First-principles data

ruthenium monosilicide (RuSi) (space group No. 221), Cd dissolved, chemical-potential range limited by precipitation of the pure elements or by vacancies forming spontaneously, without other compounds as competing phases by RPBE on r2SCAN geometries (remark: not checked against measurements; this route is in doubt) => Ru-rich equilibrium activation enthalpy of interstitial diffusion, with its most stable site as the zero of energy 8.65 eV, Si-rich equilibrium activation enthalpy of interstitial diffusion, with its most stable site as the zero of energy 8.17 eV
molybdenum monocarbide (MoC) (space group No. 187), Ir dissolved, chemical-potential range limited by precipitation of the pure elements or by vacancies forming spontaneously, without other compounds as competing phases by PBEsol on r2SCAN geometries (remark: not checked against measurements) => Mo-rich equilibrium activation enthalpy of interstitial diffusion, with its most stable site as the zero of energy 9.36 eV, C-rich equilibrium activation enthalpy of interstitial diffusion, with its most stable site as the zero of energy 9.81 eV
dinickel silicide (Ni$_2$Si) (space group No. 62), Cu dissolved, chemical-potential range limited by precipitation of the pure elements or by vacancies forming spontaneously, without other compounds as competing phases by RPBE on r2SCAN geometries (remark: not checked against measurements) => Ni-rich equilibrium activation enthalpy of interstitial diffusion, with its most stable site as the zero of energy 4.03 eV, Si-rich equilibrium activation enthalpy of interstitial diffusion, with its most stable site as the zero of energy 3.75 eV
niobium disilicide (NbSi$_2$) (space group No. 180), Cr dissolved, chemical-potential range limited by precipitation of the pure elements or by vacancies forming spontaneously, without other compounds as competing phases by optB86b-vdW on r2SCAN geometries (remark: not checked against measurements) => Nb-rich equilibrium activation enthalpy of interstitial diffusion, with its most stable site as the zero of energy 3.02 eV, Si-rich equilibrium activation enthalpy of interstitial diffusion, with its most stable site as the zero of energy 4.55 eV
nickel disilicide (NiSi$_2$) (space group No. 225), Cr dissolved, chemical-potential range limited by precipitation of the pure elements or by vacancies forming spontaneously, without other compounds as competing phases by optB86b-vdW on r2SCAN geometries (remark: not checked against measurements) => Ni-rich equilibrium activation enthalpy of interstitial diffusion, with its most stable site as the zero of energy 4.55 eV, Si-rich equilibrium activation enthalpy of interstitial diffusion, with its most stable site as the zero of energy 4.81 eV
zirconium monocarbide (ZrC) (space group No. 225), Ni dissolved, chemical-potential range limited by precipitation of the pure elements or by vacancies forming spontaneously, without other compounds as competing phases by r2SCAN meta-GGA (remark: not checked against measurements) => Zr-rich equilibrium activation enthalpy of interstitial diffusion, with its most stable site as the zero of energy 3.27 eV, C-rich equilibrium activation enthalpy of interstitial diffusion, with its most stable site as the zero of energy 2.12 eV
TiSi2 (space group Cmcm), dissolved Al, rich limits set by the pure elements or spontaneous vacancies, ignoring other compounds by r2SCAN meta-GGA (remark: not checked against measurements) => Ti-rich equilibrium activation enthalpy of interstitial diffusion, with its most stable site as the zero of energy 6.20 eV, Si-rich equilibrium activation enthalpy of interstitial diffusion, with its most stable site as the zero of energy 5.49 eV
tantalum metal (Ta) (space group No. 136), Cr dissolved by RPBE on r2SCAN geometries (remark: the same calculation in r2SCAN missed its lab check) => activation energy for interstitial diffusion at equilibrium, referenced to the most stable site 3.52 eV
VN (space group P-6m2), dissolved Si, rich limits set by the pure elements or spontaneous vacancies, ignoring other compounds by RPBE on r2SCAN geometries (remark: not checked against measurements) => V-rich equilibrium activation enthalpy of interstitial diffusion, with its most stable site as the zero of energy 6.40 eV, N-rich equilibrium activation enthalpy of interstitial diffusion, with its most stable site as the zero of energy 8.35 eV
tantalum mononitride (TaN) (space group No. 187), Cd dissolved, chemical-potential range limited by precipitation of the pure elements or by vacancies forming spontaneously, without other compounds as competing phases by optB86b-vdW on r2SCAN geometries (remark: not checked against measurements; a structure wasn't relaxed in its final electronic state; a lower, disordered structure isn't counted; this route is in doubt) => Ta-rich equilibrium activation enthalpy of interstitial diffusion, with its most stable site as the zero of energy 11.91 eV, N-rich equilibrium activation enthalpy of interstitial diffusion, with its most stable site as the zero of energy 14.57 eV
tungsten silicide (WSi$_2$) (space group No. 139), Ga dissolved, chemical-potential range limited by precipitation of the pure elements or by vacancies forming spontaneously, without other compounds as competing phases by optB86b-vdW on r2SCAN geometries (remark: not checked against measurements; may not be converged with the cell's size; a lower, disordered structure isn't counted; this route is in doubt) => W-rich equilibrium activation enthalpy of interstitial diffusion, with its most stable site as the zero of energy 6.65 eV, Si-rich equilibrium activation enthalpy of interstitial diffusion, with its most stable site as the zero of energy 6.19 eV
hafnium diboride (HfB$_2$) (space group No. 191), Re dissolved, chemical-potential range limited by precipitation of the pure elements or by vacancies forming spontaneously, without other compounds as competing phases by optB86b-vdW on r2SCAN geometries (remark: not checked against measurements; may not be converged with the cell's size; this route is in doubt) => Hf-rich equilibrium activation enthalpy of interstitial diffusion, with its most stable site as the zero of energy 10.68 eV, B-rich equilibrium activation enthalpy of interstitial diffusion, with its most stable site as the zero of energy 13.80 eV